Q: What does hybrid DFT (HSE06) give for SrAu2PdGe [Imm2]?
A: The DOS within ~0.2 eV of E_F is 0.375 states/eV per atom.

Q: What does hybrid DFT (HSE06) give for Ni2Cu2Al [I4/mmm] (ε_biax = -1% in the (001) plane) (remark: doubtful: it relaxed to a cell whose proportions differ from the given one's by over 8%)?
A: The volume is 11.5 Å^3/atom.

Task: estimate the PET-OMat-S (machine-learned potential) result for LaCoNiP2 [I-4m2] (ε_biax = +2% in the (001) plane).
Answer: lowest zone-centre optic mode frequency (negative when imaginary) 113.9 cm^-1

Q: What does r²SCAN+D3(BJ) give for Ag2InBSe4 [I-4]?
A: The hole effective mass (harmonic mean over directions) is 0.665 m_0.

Task: estimate the DFT (PBEsol) result for InGa3TlSb5 [R3m].
Answer: volume 31.3 Å^3/atom

Q: What does rSCAN give for dicopper tin trisulfide [Imm2] (ε_biax = -1% in the (001) plane)?
A: The calculated electronic band gap is 0.00 eV.

Q: What does SCAN give for MgRuIn [Pmmm]?
A: The DOS within ~0.2 eV of E_F is 0.645 states/eV per atom and the average Fermi velocity is 4.410 10⁵ m/s.

Q: What does hybrid DFT (HSE06) give for Rb3TlCl4 [I4/mmm]?
A: The calculated electronic band gap is 4.78 eV.

Task: estimate the DD-RSH-CAM result for KAs4O6I [P6/mmm].
Answer: calculated min. direct gap 5.053 eV

Task: estimate the DFT (r2SCAN) result for D03-ordered triiron aluminide (ε_biax = +1% in the (001) plane).
Answer: DOS within ~0.2 eV of E_F 0.678 states/eV per atom, average Fermi velocity 3.864 10⁵ m/s, spin polarization near E_F -50.12 %, highest spin magnetic moment among all atomic sites 2.632 Bohr magnetons, E(ε) − E(0) -7.131 meV atom⁻¹ and half-trace of the in-plane stress tensor (compression negative) -4.317 GPa
In experiments on unstrained Fe3Al (Fm-3m), the ordered moment is 2.14 μB (for Fe, Fe I site).

Q: What does DFT (PBEsol) give for Sr2Li2MgO2Se2 [I4/mmm]?
A: The compression modulus is 61 GPa.

Task: estimate the HSEsol result for Ti3Zr [Cmmm] (on the lattice of Sc3Zr).
Answer: DOS within ~0.2 eV of E_F 0.835 states/eV per atom, spin polarization near E_F 8.70 % and highest spin magnetic moment among all atomic sites 1.600 Bohr magnetons

Q: What does DFT (PBEsol) give for Ca2OsO6 [P-3]?
A: The conduction-band effective mass is 1.14 m_0.

Q: What does r²SCAN+SOC give for ordered Ta0.8Nb0.2W [P4/mmm]?
A: The volume is 16.8 Å^3/atom.

Q: What does hybrid DFT (HSE06) give for ZnMnP [P4/nmm] (remark: doubtful: it relaxed to a cell whose proportions differ from the given one's by over 8%)?
A: The heat of formation is -0.24 eV per atom.

Task: estimate the rev-vdW-DF2 result for Hf2TiS3 [P-62c] (remark: doubtful: it includes the strain energy of another functional's geometry).
Answer: energy relative to the composition-weighted average of TiS and HfS in their P-6m2 forms -3.792 meV atom⁻¹

Task: estimate the DFT (PBEsol) result for NbMo3C2N2 [P-3m1].
Answer: lowest zone-centre optic mode frequency (negative when imaginary) 139.5 cm^-1

Q: What does hybrid DFT (HSE06) give for NbV2S6 [R-3]?
A: The calculated electronic band gap is 0.00 eV.

Q: What does hybrid DFT (HSE06) give for delafossite CuAlO2 [R-3m] (+3% biaxial strain in the (10-10) plane, other dimensions held)?
A: The calculated electronic band gap is 3.07 eV.

Q: What does DFT (r2SCAN) give for BaLaCu2Ge2 [P-3m1]?
A: The calculated electronic band gap is 0.00 eV.

Q: What does hybrid DFT (HSE06) give for PbCd3TeSSe2 [Cm]?
A: The calculated electronic band gap is 1.99 eV.

Q: What does DFT (r2SCAN) give for Rb2LuBiS4 [P2/m] (4 GPa) (remark: without LO-TO splitting)?
A: The highest Γ-point phonon frequency is 288 cm^-1.

Task: estimate the DFT-LDA result for InB4N5 [I-4m2].
Answer: heat of formation -0.96 eV per atom

Task: estimate the DFT (r2SCAN) result for HfWGaC [P-3m1].
Answer: phonon-limited basal-plane resistivity at room temperature 32.37 μΩ-cm, c-axis ρ_e-ph at room temperature 112.2 μΩ-cm, λ_ep 0.593 and electronic MFP λ_e (T = 300 K) 6.200 nm

Task: estimate the r²SCAN+rVV10 result for ordered PbSe0.25Te0.75 [P4/mmm].
Answer: volume 32.9 Å^3/atom

Task: estimate the vdW-DF3-opt2 result for Hf2B [R3m].
Answer: DOS within ~0.2 eV of E_F 0.588 states/eV per atom

Q: What does vdW-DF3-opt1 give for Ta4Cr [R-3m]?
A: The DOS within ~0.2 eV of E_F is 1.145 states/eV per atom.

Task: estimate the DFT (PBEsol) result for ordered YCuTe0.5S1.5 [Cm].
Answer: compression modulus 75 GPa

Q: What does hybrid DFT (HSE06) give for Sn2NiF6 [P-3]?
A: The calculated electronic band gap is 4.59 eV.

Task: estimate the hybrid DFT (HSE06) result for Ba2CuAu [P63/mmc] (+0.75% uniaxial strain parallel to [1-100]).
Answer: volume 39.3 Å^3/atom

Q: What does DFT-LDA give for CsNaMoCl6 [P312] (+2.4% biaxial (0001) strain at constant perpendicular cell length)?
A: The net spin moment is 0.22 μB/atom.

Q: What does DFT (r2SCAN) give for PdAgSn4 [P4/mmm]?
A: The phonon-limited basal-plane resistivity at room temperature is 19.36 μΩ-cm, the c-axis ρ_e-ph at room temperature is 15.89 μΩ-cm, the λ_ep is 0.633 and the electronic MFP λ_e (T = 300 K) is 7.151 nm.